DFT results

Tl₃VSe₄ (space group I4̄3m) by r²SCAN+rVV10 -> Vzz(Tl) -12.8 ×10²¹ V/m², asymmetry parameter η of the Tl EFG tensor 0.00, Vzz(V) 0.00 ×10²¹ V/m², Vzz(Se) -4.84 ×10²¹ V/m², asymmetry parameter η of the Se EFG tensor 0.00
Rb₂CeTe₃O₁₂ (space group R3̄m) by r2SCAN -> Vzz(Rb) -0.68 ×10²¹ V/m², asymmetry parameter η of the Rb EFG tensor 0.00, absolute value of the nuclear quadrupole coupling constant of rubidium 2.21 MHz, highest NQR transition frequency for Rb 1.10 MHz, Vzz(Ce) -18.1 ×10²¹ V/m², asymmetry parameter η of the Ce EFG tensor 0.00